First-principles data

SiGe₂P₃ (P1̄, no. 2) / rVV10 / heat of formation -0.04 eV/atom
MgLaNS (P4/mmm, no. 123) / PET-OMat-S+D3(BJ) (machine-learned potential) / heat of formation -1.39 eV/atom